Computed values

orthorhombic ZrNiAl$_{4}$ (space group Cmcm, #63) by r2SCAN → mean net atomic charge of Zr from Bader analysis 1.26 e, mean net atomic charge of Ni from Bader analysis -3.86 e, mean net atomic charge of Al from Bader analysis 0.65 e
La4As2PS (space group P2/m) by r2SCAN+rVV10 → interband ε$_{2}$ at 0.5 eV 1.1, interband ε$_{2}$ at 0.75 eV 0.35, interband ε$_{2}$ at 1 eV 0.23, interband ε$_{2}$ at 1.25 eV 0.36, interband ε$_{2}$ at 1.5 eV 1.5, interband ε$_{2}$ at 2 eV 6.1
orthorhombic In$_{2}$S$_{3}$ (space group Imm2, #44) by r2SCAN+rVV10 → formation energy relative to the convex hull 69 meV/atom, E$_{coh}$ 3.61 eV per atom, D$_{calc}$ 4.18 g/cm³ [experiment: In2S3 (I41/amd): cohesive energy 3.45 eV per atom (heats of formation), density 4.63 g/cm³]
trigonal AgSbTeO$_{6}$ (space group P$\bar{3}$1c, #163) by HSE06 → calculated minimum direct band gap 1.90 eV, calculated band-gap energy (incl. SOC) 1.85 eV, calculated direct band gap with SOC 1.85 eV
orthorhombic HgPd$_{2}$PtO$_{6}$ (space group Cmmm, #65) by r2SCAN → avg. Bader vol. (Hg) 16.4 Å^3, avg. Bader vol. (Pd) 11.4 Å^3, avg. Bader vol. (Pt) 16.9 Å^3, avg. Bader vol. (O) 10.2 Å^3
tetragonal BaTiSe$_{2}$S (space group P4/mmm, #123) by HSE06 → calculated bandgap energy 0.11 eV
tetragonal BaCaF$_{4}$ (space group I4$_{1}$/amd, #141) by HSE06 → calculated bandgap energy 8.74 eV
monoclinic Cs$_{2}$N$_{2}$S (space group C2/c, #15) by HSE06 → calculated minimum direct band gap 2.29 eV, calculated band-gap energy (incl. SOC) 2.11 eV
tetragonal Cs$_{2}$NpI$_{2}$Br$_{4}$ (space group I4/mmm, #139) by r2SCAN+U → mean atomic volume 42.4 A^3/atom
monoclinic Cs$_{4}$P$_{2}$Se$_{9}$ (space group C2/c, #15) by r2SCAN+rVV10 → effective mass of electrons along the crystallographic b axis 1.3 m₀, electron effective mass m$_{e}$* at 11° to [10$\bar{1}$] 2.5 m₀, electron effective mass m$_{e}$* at 25° to [101] 4.6 m₀
orthorhombic CaNi$_{2}$Zn$_{5}$ (space group Immm, #71) by r2SCAN → avg. Bader vol. (Ca) 14.3 Å^3, avg. Bader vol. (Ni) 16.3 Å^3, avg. Bader vol. (Zn) 16.2 Å^3
Na4MgU3N8 (space group R-3m) by r2SCAN → distance between the nearest uranium and nitrogen atoms 2.17 angstrom, distance between the nearest magnesium and nitrogen atoms 2.35 angstrom, distance between the nearest sodium and nitrogen atoms 2.54 angstrom
monoclinic C$_{4}$H$_{6}$CdN$_{8}$S$_{2}$ (space group P2$_{1}$/c, #14) by r2SCAN+rVV10 → hole effective mass along the c axis 0.71 m₀, m$_{h}$* (∥ b) 5.1 m₀, hole effective mass along a* 50 m₀
rhombohedral Ca$_{3}$Pt$_{7}$Al$_{2}$ (space group R$\bar{3}$m, #166) by r2SCAN → ρλ along the worst axis 27.6 ×10⁻¹⁶ Ω m²
MgIr6P4 (space group P-6m2), 193Ir Mössbauer spectrum by r2SCAN → mean isomer shift δ with respect to metallic iridium -1.17 mm/s
tetragonal Ca$_{5}$Si$_{3}$ (space group I4/mcm, #140) by r2SCAN → ρλ along the worst axis 162 ×10⁻¹⁶ Ω m²
tetragonal MgHfPt$_{6}$ (space group P4/mmm, #123) by r2SCAN → avg. Bader vol. (Mg) 5.0 Å^3, avg. Bader vol. (Hf) 11.1 Å^3, avg. Bader vol. (Pt) 18.1 Å^3
hexagonal Ti$_{4}$AuSnN$_{2}$ (space group P$\bar{6}$m2, #187) by r2SCAN → zz component of the Sn electric-field-gradient tensor in its principal axis system -30.3 ×10²¹ V/m², Sn-site field-gradient asymmetry parameter 0.00, zz component of the N electric-field-gradient tensor in its principal axis system -0.27 ×10²¹ V/m², N-site field-gradient asymmetry parameter 0.00, abs(C$_{Q}$) for N 0.132 MHz, highest nuclear quadrupole resonance frequency of nitrogen 0.099 MHz
Cs4La3PaSe8 (space group R-3m) by r2SCAN+rVV10 → ΔE$_{f}$ -1.95 eV per atom
tetragonal Fr$_{2}$NaI (space group P4/mmm, #123) by r2SCAN+rVV10 → iodine 5p density of states at the Fermi energy per eV per iodine atom 0.041
orthorhombic Sr$_{3}$Au$_{4}$Bi$_{4}$ (space group Immm, #71) by r2SCAN+rVV10 → mean interband ε″ (800–2500 nm) 22
orthorhombic NbSnSb (space group Fmmm, #69) by r2SCAN → nearest-neighbour Nb–Nb distance 2.86 angstrom, nearest-neighbour Sn–Sn distance 2.91 angstrom, distance between the nearest niobium and antimony atoms 2.93 angstrom
orthorhombic Ca$_{2}$LaVN$_{4}$ (space group Pmn2$_{1}$, #31) by r2SCAN → distance between the nearest vanadium and nitrogen atoms 1.78 angstrom, distance between the nearest calcium and nitrogen atoms 2.24 angstrom, distance between the nearest lanthanum and nitrogen atoms 2.28 angstrom
NbPdCu (space group I4mm) by r2SCAN → density of states at the Fermi energy 0.75 per eV per atom
wurtzite-stannite Cu$_{2}$HgGeS$_{4}$ by r2SCAN → c-axis electron effective mass 0.11 m₀, electron effective mass m$_{e}$* along the a direction 0.12 m₀, effective mass of electrons along the crystallographic b axis 0.13 m₀
Fe2RhPt (space group P4/mmm) by r2SCAN → abs. cross section per particle volume (small sphere in water, 400–700 nm) 8.3 μm²/μm³, abs. cross section per particle volume (small sphere in water, 700–1350 nm) 2.6 μm²/μm³
triclinic C$_{14}$H$_{34}$N$_{4}$O$_{4}$ (space group P$\bar{1}$, #2) by r2SCAN+rVV10 → VB1–VB2 splitting 0.04 eV
tetragonal LaIrCN (space group P4/nmm, #129), Ir-193 Moessbauer spectrometry by r2SCAN → Ir isomer shift relative to Ir metal -0.70 mm/s
orthorhombic NaScP$_{2}$S$_{6}$ (space group Fdd2, #43) by r2SCAN → DOS effective mass m$_{d}$* of the conduction band 4.4 m₀, effective conduction band density of states (300 K) 2.3e+20 cm^-3, ΔE to next CB 0.00 eV, hole effective mass m$_{h}$* 4.0 m₀, DOS effective mass m*$_{DOS}$ (holes) 11 m₀, effective density of states at the valence band edge at 300 K 9.2e+20 cm^-3
orthorhombic NaSiON (space group Pca2$_{1}$, #29) by r2SCAN shifted to the HSE06 gap → long-wavelength limit of the optical refractive index n$_{∞}$ 1.71, electronic dielectric constant 2.91, n at 589 nm 1.72, optical anisotropy Δn in the long-wavelength limit 0.028, 589 nm birefringence 0.030, Abbe coefficient 57
hexagonal TiCoSi (space group P$\bar{6}$2m, #189) by r2SCAN → avg. Bader vol. (Ti) 9.6 Å^3, avg. Bader vol. (Co) 13.3 Å^3, avg. Bader vol. (Si) 15.6 Å^3
rhombohedral Sr$_{2}$NBr (space group R$\bar{3}$m, #166) by r2SCAN → compression modulus 50 GPa